Calculated properties

formula, case, method, remark, σ_surf along the 2.90 Å cell vector (tension-positive convention) [N/m], in-plane surface stress normal to the 2.90 Å lattice vector (positive = tensile) [N/m], absolute in-plane shear surface stress parallel to the 2.90 Å cell edge [N/m]
(100) slab in vacuum with 5 cation layers cleaved from bulk θ-Al2O3 (space group C2/m), "orientation given in the axes of a 11.8 × 2.9 × 5.6 Å cell, both faces clean", r2SCAN+rVV10, not checked against measurements, 2.21, 3.79, 0.00